Formula	Case	Method	Remark	Result
Be atom inserted into amorphous W50Si20N30	relaxation started from the biggest holes in the network, averaged over sites	r2SCAN	a learned potential made the glass	on-site magnetic moment of beryllium at the saddle point of the lowest-activation-energy hop 0 μ_B; d_NN(Be) at the saddle point of the lowest-barrier hop 1.93 angstrom
Be_Ru in a-Ru50Ta50	average over sites	r2SCAN	a learned potential made the glass	local magnetic moment of Be 0 μ_B; nearest-neighbour distance from Be 2.34 angstrom